Simulation summary

RbKNa2SeS (Imm2) was studied in r2SCAN meta-GGA, where its average volume per atom equals 28.5 Å³ per atom.

AsBaN$_4$P (Cc) was studied in r²SCAN50+SOC, where its calculated E$_g$ (direct) equals 7.082 eV.

CdCo$_4$Ge$_4$In (C2/m) was studied in DFT (PBEsol) (remark: doubtful: the cell and its end members may not have kept one structure), where its mixing energy relative to Co$_2$CdGe$_2$ and Co$_2$InGe$_2$ in the P$\bar{3}$m1 structure equals -3.979 meV per atom.

GeO$_8$TiZr$_2$ (I$\bar{4}$) was studied in DFT (PBEsol), where its average volume per atom equals 10.5 Å³ per atom.

CdHg2Zn2Se5 (I-4m2) was studied in DFT (PBEsol) (remark: without LO-TO splitting), where its highest Γ-point phonon frequency equals 212 cm-1.

Within HSE06 hybrid DFT, CoSiTi$_4$ (I422) is found to have a calculated electronic band gap of 0.00 eV.

Within mBEEF, C$_2$CuNa (P4/mmm) (-1% uniaxial strain along [100]) is found to have an elastic strain energy of 0.558 meV per atom and a uniaxial normal stress (compression negative) of -0.843 GPa.

BaZrAs2O8 (P-3m1) was studied in DFT (PBEsol) (remark: without LO-TO splitting), where its highest Γ-point phonon frequency equals 966 cm-1.

Within HSE06+BSE, CaGeO$_7$SiZr (P1) is found to have a binding energy of the first direct exciton of 1.028 eV, a lowest optically allowed excitonic transition energy of 5.434 eV and a BSE refractive index at 589 nm of 1.918.

beta-Sn (+1.6% biaxial strain in the (100) plane, other dimensions held) was studied in DFT-LDA (remark: without LO-TO splitting), where its highest Γ-point phonon frequency equals 122 cm-1. In experiments on unstrained Sn (β-Sn, I41/amd), the highest zone-centre phonon is 132.5 cm⁻¹ (Γ5 mode, neutron scattering).

AlLuO$_3$ (Imma) was studied in MACE-MPA-0 (machine-learned potential), where its average volume per atom equals 10.1 Å³ per atom.

ScInS2 (R-3m) (-0.5% biaxial strain in the (0001) plane) was studied in HSE06 hybrid DFT, where its calculated electronic band gap equals 0.81 eV.

Within PET-OMAD-S (machine-learned potential), Ca4NSbTe (Cmcm) is found to have a Voigt–Reuss–Hill shear modulus of 32.83 GPa, an E$_{VRH}$ of 79.79 GPa, a ν$_{VRH}$ of 0.215, a polycrystalline longitudinal sound velocity of 4.770 km s⁻¹, a polycrystalline shear wave velocity of 2.874 km s⁻¹ and a Debye temperature from elastic constants of 322.4 K.

HO$_2$Rh (Pmn2$_1$) was studied in rVV10 (remark: without LO-TO splitting), where its highest Γ-point phonon frequency equals 3500 cm-1.

Within r2SCAN meta-GGA, B5N4P (I-4) is found to have a unit cell dimension a of 6.049 angstrom, a c-axis length of 3.823 angstrom, a D$_{calc}$ of 3.349 g/cm3 and an avg. NN distance r$_{NN}$ of 1.619 angstrom.

Within HSE06 hybrid DFT, Sr2TaNbO7 (Cm) (-4.5% biaxial strain in the (001) plane) is found to have a calculated electronic band gap of 5.86 eV.